{"formula": "tetragonal Li2RaCoO4", "sg": "I-42m", "xc": "r2SCAN+U", "magnetization M [Bohr magnetons per atom]": 0.6}
{"formula": "tetragonal Ag2BaSiTe4", "sg": "I-42m", "xc": "GGA-PBE", "magnetization M [Bohr magnetons per atom]": 0.0}